DFT results

When HfIrPdZn (space group F-43m) is calculated with r²SCAN, the bandgap calculated with spin–orbit coupling (SOC) is 0.00 eV.
When YPt3Ga6 (space group P21/m) is calculated with r²SCAN, the bandgap calculated with spin–orbit coupling (SOC) is 0.00 eV.